Simulation summary

Crystal	System	Functional	Remark	Anharmonic wavenumber (Morse estimate) [cm-1]
amorphous SiO₂ with a surface OH density of 4.1 nm⁻²	band of the O-H stretch of hydrogen-bonded OH bonded to Si (mixed with the O-H stretch of weakly hydrogen-bonded OH bonded to Si; the higher in wavenumber of 2 such; one mode per cell) at the reacting site before the step O-H* + O-Si(nPr)Cl2* → (O)2Si(nPr)Cl* + HCl (earlier: Si(nPr)Cl3 binds at O-H and loses Cl as HCl), cell covering 1.5 square nanometres	r²SCAN+rVV10	such values missed their lab check in r2SCAN+rVV10; one small patch, and a learned potential made the glass; rough for a hydrogen-bonded group	3535